First-principles data

We ran MS-PBEl on GeMoSiTa2Zr (C2, no. 5) (remark: doubtful: it includes the strain energy of another functional's geometry) and found that its energy of mixing ΔE_mix (reference states: ZrTa2MoSi2 and ZrTa2MoGe2, both in space group Fmm2) is 3.378 meV/atom.